When oxygen substituting for nitrogen (O_N) in Sr₅Ti₂N₆ [C2/c] (site 8f at 0.06 0.48 0.38) is calculated with r2SCAN with HSE06 band edges (remark: further charges may be stable), the emission width at 300 K (hole capture at charge 0) is 0.45 eV.
When aluminum substituting for titanium (Al_Ti) in Ag₂Ti₄O₉ [C2/m] (site 4i at 0.3 0 0.61) is calculated with r2SCAN with HSE06 band edges (remark: further charges may be stable), the emission width at 300 K (electron capture at charge 0) is 0.53 eV.
We ran r2SCAN with HSE06 band edges on a calcium vacancy (V_Ca) in dolomite CaMg(CO₃)₂ and found that its emission width at 300 K (electron capture at charge -1) is 0.91 eV.
We ran DFT-HSE06 on chlorine substituting for oxygen (Cl_O) in monoclinic wolframite ScNbO₄ (site 4g at 0.24 0.11 0.59) (remark: further charges may be stable) and found that its emission width at 300 K (hole capture at charge 0) is 0.68 eV.
We ran r2SCAN+rVV10 with HSE06 band edges on Ga on Zn's site in defect chalcopyrite ZnGa2Te4 [I-4] and found that its emission width at 300 K (hole capture at charge -1) is 0.32 eV.
When vanadium substituting for carbon in 4H-SiC (site 2a at 0 0 0.19) is calculated with r2SCAN with HSE06 band edges, the emission width at 300 K (electron capture at charge +2) is 0.42 eV.
When La on Si's site in zinc-blende GeSi [F-43m] is calculated with r2SCAN with HSE06 band edges, the emission width at 300 K (hole capture at charge -1) is 0.27 eV.
When copper substituting for zinc (Cu_Zn) in 15R-ZnS (site 3a at 0 0 0) is calculated with r2SCAN with HSE06 band edges (remark: further charges may be stable), the emission width at 300 K (electron capture at charge 0) is 0.25 eV.
We ran r2SCAN with HSE06 band edges on iron substituting for scandium (Fe_Sc) in Sc₁₁Nb₃O₂₄ [P1] (site 1a at 0.53 0.28 0.18) (remark: further charges may be stable) and found that its emission width at 300 K (electron capture at charge +1) is 0.75 eV.
When Br vacancy in SrThBr6 [Pmma] (site 2f at 0.25 0.5 0.05) is calculated with r2SCAN+rVV10 with HSE06 band edges (remark: further charges may be stable), the emission width at 300 K (hole capture at charge 0) is 0.41 eV.
We ran r2SCAN with HSE06 band edges on chlorine substituting for oxygen (Cl_O) in ZnWO₄ [P2/c] (site 4g at 0.24 0.12 0.6) and found that its emission width at 300 K (hole capture at charge 0) is 0.60 eV.
We ran r2SCAN with HSE06 band edges on a tellurium vacancy (V_Te) in beta-TeO₃ and found that its emission width at 300 K (electron capture at charge +4) is 0.51 eV.